transition-state theory on r2SCAN+rVV10 (no better than guessing on published processes) predicts that the initial uptake of diethylzinc with no inhibitor on bare Mo(110) surface relative to amorphous HfO2 with 6.7 OH nm⁻² (P_prec = 10 Pa) (remark: this method missed its lab check on sticking probabilities; first steps on ideal surfaces, not a film's selectivity; one patch of a glass that a learned potential made; this approach missed its lab check on selectivity; uptake on Mo(110) may be too high) has a log10 of the uptake rate ratio of Mo(110) to HfO2 at 150 °C of 0.2, a log10 of the uptake rate ratio of Mo(110) to HfO2 at 250 °C of 0.8 and a log10 of the uptake rate ratio of Mo(110) to HfO2 at 350 °C of 1.5.